DFT results

Crystal & System & Theory & Remark & Result \\
\hline
a C dangling bond (backed by three Si, a C adatom over a second-layer C) near the interface of SiO2 on the polar faces of 4H-SiC (model 2) & 0.5 Å into the amorphous SiO2 from interface 1, the Si face, (0001), of 4H-SiC against SiO2, total charge 0, reaction: C• + H2 → C-H + H & HSE06 + transition-state theory with a kT/h prefactor & one path at one site in one model; the released atom ends up bonded, not free; this method missed its lab check & log10 of the zero-point-corrected reverse rate per second (at 125 °C) -22.1; log10 of the zero-point-corrected reverse rate per second (at 400 °C) -7.5 \\
Pca2₁ HfO$_{2}$ with 3.12% Sr on cation sites, compensated by vacancies on 1.56% of O sites & +2% biaxially strained (001) film, disorder represented by a single Hf$_{31}$SrO$_{63}$ SQS, concerted polarization flip along the tetragonal pathway & r2SCAN+rVV10 & not checked against measurements; the tetragonal structure is no minimum here, so the path may pass by others & switching barrier 60.8 meV per formula unit; energy of the reversed state relative to the start, with the dopants left in place 23.1 meV per formula unit; spontaneous polarization (half the charge switched along c) 42.0 μC/cm² \\
α-GaN & Fe$_{\mathrm{Ga}}$-Sc$_{\mathrm{Ga}}$ associate, charge 0, spin 5/2, about C1 symmetry, nucleus: Ga with 4 N at 1.94 to 1.95 Å, 3.21 Å from the atom with the most spin & HSE & the isotropic part lacks core polarization & principal ⁶⁹Ga hyperfine value (smallest in size) 5.40 MHz; principal ⁶⁹Ga hyperfine value (middle in size) 6.04 MHz; principal ⁶⁹Ga hyperfine value (largest in size) 8.74 MHz \\
(V_S + 2F) defect near the interface of amorphous HfO$_{2}$ with a WS$_{2}$ monolayer & z = 1.5 Å into the WS$_{2}$ monolayer, with z = 0 at interface 1 & HSE06+D3(BJ) & one site in one model; includes a wider rearrangement of the stack; involves a charge at which the stack's own anions bond to each other; this method missed its lab check & transition level above valence band of monolayer WS2 (+2/0) 0.35 eV \\